## zinc-blende GaP (F-43m), Ir on Ga's site, net spin 1 μB at charge +1 and 0 μB at charge 0
DD-r²SCAN results
remark: the spin is unsure
trap level Et − Ev (+1/0): 0.72 eV
trap depth Ec − Et (+1/0): 1.64 eV

## tetragonal PbTiO3 (P4mm), K on Pb's site
HSE06 + a hydrogenic model with r²SCAN's band mass results
remark: the host's gap is unsure; not checked against measurements
trap level Et − Ev (0/-1): 0.00 eV
trap depth Ec − Et (0/-1): 3.12 eV